## Cu2Pt3 [R-3m, no. 166], (0001) face, 10.8 Å film
LDA results
remark: doubtful
work function: 6.10 eV

## BiGeNaTe3 [P3m1, no. 156], (11-20) face, 8.6 Å film
r2SCAN results
electron affinity: 3.57 eV

## Pt2Se6V [P-31m, no. 162], indium substituting for platinum (In_Pt), 16.7% In
PBEsol+DMFT results
largest lasting moment of a d shell in the paramagnet: 1.632 μB
largest instantaneous moment of a d shell: 2.245 μB

## Ta2Mo3 [R-3m], (0001) surface, 9.3 Å film
r2SCAN results
work function: 3.78 eV

## Sc5AsTe5 [C2/m], neutral Te vacancy (site 3 of 3), 33-atom cell
MS-PBEl results
density of states within about 0.4 eV of the Fermi level: 0.445 states/eV per atom

## Co2Ni2Ru3 [R-3m, no. 166]
MACE-MPA-0 (machine-learned potential) results
shear modulus (Hill average): 134.0 GPa
Young's modulus (Hill average): 340.0 GPa
elastic constant C11: 465.6 GPa
elastic constant C12: 179.2 GPa
elastic constant C13: 126.0 GPa
elastic constant C33: 421.3 GPa

## Hf3O11Sr4Ti [Pm, no. 6]
r2SCAN results
density: 6.896 g/cm³
mean distance to the nearest neighbour: 2.130 Å
lattice constant a: 5.741 Å
lattice constant b: 5.728 Å
lattice constant c: 8.127 Å
β of the conventional cell: 90.57 °

## Ti2Co3Al3 [P4mm], neutral Co vacancy (next to 2 Al, 6 Co and 4 Ti), 32-atom cell, from the pure elements
LDA results
remark: doubtful: it includes the strain energy of another functional's geometry
formation energy: 1.66 eV